Computed values

compound; space group; case; functional; result
zinc gallate spinel; -; -; QSGW with the vertex; "band gap by QSGW with the vertex 5.96 eV; least direct gap by QSGW with the vertex 6.17 eV"
InAsS; P21/m; -; r2SCAN+rVV10; volume 24 Å³/atom
Tl4Nb4O13; F-43m; -; r2SCAN+rVV10; energy of formation -2.2 eV/atom
Zr4ZnGa3; Pmm2; (001) surface; the study of adsorption in HSE06 (starting from r2SCAN's structures); adsorption energy of N by HSE06 -1.92 eV